{"compound": "Nb3Ir4Zn", "space_group": "P4/mmm", "system": "(110) face, slab thickness = 4.0 Å", "method": "hybrid DFT (HSE06)", "density of electronic states g(E) within roughly 0.2 eV on either side of the Fermi level [states/eV per atom]": 0.544}
{"compound": "ZrCoPt2", "system": "(100)-oriented slab, ~8 Å thick ({110} of the parent tetragonal lattice)", "method": "BEEF-vdW", "density of electronic states g(E) within roughly 0.2 eV on either side of the Fermi level [states/eV per atom]": 0.889, "DOS spin polarization near EF [%]": -38.58, "highest spin moment of any atom [Bohr magnetons]": 1.775}
{"compound": "tungsten digermanide", "space_group": "I4/mmm", "system": "(101) face, slab thickness = 12.3 Å", "method": "DFT-PBEsol", "density of electronic states g(E) within roughly 0.2 eV on either side of the Fermi level [states/eV per atom]": 0.404}
{"compound": "Na6CdGe2", "space_group": "C2/m", "method": "DFT-PBEsol", "density of electronic states g(E) within roughly 0.2 eV on either side of the Fermi level [states/eV per atom]": 0.138, "G_VRH [GPa]": 8.72, "Young's modulus E in the Hill approximation [GPa]": 22.41, "Poisson's ratio (Voigt–Reuss–Hill average)": 0.284, "polycrystalline longitudinal sound velocity [km/s]": 3.209, "transverse wave speed cT in a polycrystalline solid [km/s]": 1.762}